Computed values

Task: estimate the r2SCAN ΔSCF on r2SCAN+rVV10 geometries result for a surface Ta atom (bonded to H and 5 N; 0.5 Å below the adsorbate-free surface's top heavy atom) beside reacted HCl (split into Cl (on Ta) and H (on Ta)) on bare cubic TaN(100), distorted (coverage 0.65 per nm²) (remark: its lab check passed, but had no case like this; the thin slab distorts; the surface is metastable, as it has a lower form; the slab is probably too thin, so it may be 0.4 eV off; other products may be lower).
Answer: Ta 4f7/2 relative binding energy (substrate line set to zero) -0.26 eV, initial-state component of the Ta 4f7/2 binding energy shift with respect to the substrate line -0.41 eV and Ta 4f7/2 core-level shift from the substrate line (final-state part only) 0.15 eV